Computed values

r2SCAN meta-GGA gives a dilute Fe solute in Ru₃Si [P4/mmm] a dilute heat of solution of Fe of 0.00 eV, an enthalpy of solution of Fe at saturation of 0.61 eV and a lattice volume change per dissolved iron atom of -0.1 Å3. r2SCAN meta-GGA predicts that Mo₅W₇ [Cmmm] has a density ρ of 15.47 g/cm3, an energy above the convex hull of competing phases of 7 meV atom⁻¹, a cohesion energy of 6.99 eV atom⁻¹ and a Fermi-level density of states of 0.46 per eV per atom. r2SCAN meta-GGA predicts that BiZn₂Y₅ [I4/mcm] has a bulk modulus B of 58 GPa. r2SCAN meta-GGA gives RuGd₃O₇ [Cmc2₁] a ΔEf of -2.96 eV atom⁻¹.